Calculations on Rh at an interstitial site in Si (silicon) (charge 0, spin 1/2, about C2v symmetry, nucleus: Si with 4 Si at 2.32 to 2.40 Å and 1 Rh at 2.41 Å, 2.41 Å from the atom with the most spin, mean of 2 alike) with hybrid DFT (HSE06) (remark: sensitive to the k-mesh; the isotropic part lacks core polarization) yield an eigenvalue of A(²⁹Si) closest to zero of 0.07 MHz, an intermediate-magnitude principal value of the ²⁹Si hyperfine tensor of 1.02 MHz and a ²⁹Si HF tensor principal value A$_{ii}$ (largest in magnitude) of -26.5 MHz.